Calculated properties

- CaIn3Ge4 (space group P-3m1): r2SCAN magnetic moment 0.00 μB per atom
- NiPd2O3 (space group Pm): r2SCAN magnetic moment 0.00 μB per atom